Calculated properties

We ran vdW-DF3-opt1 on the (10-10) Rh2Au3Zn4 surface (space group P-3m1, No. 164) (11.1-Å-thick slab) and found that its density of states within about 0.2 eV of the Fermi level is 0.389 states/eV per atom.
We ran rVV10 on Bi substituting for Se (next to 3 Ta) in ZrTaSe4 (space group P-3m1) (1 in 16) (remark: doubtful) and found that its substitution energy is 1.76 eV.
When the neutral manganese vacancy (site 1 of 4) in Ti3Mn8Al (space group P3m1, No. 156) (36-atom supercell, elemental reference states) is calculated with r²SCAN (remark: doubtful: the cells may be in different spin or electronic states, so their differences needn't come from the stated change), the formation energy is 0.85 eV.
We ran r²SCAN on the neutral zinc vacancy (next to 10 Zn) in YNiZn11 (space group P-1, No. 2) (26-atom supercell, elemental reference states) and found that its formation energy is 0.83 eV.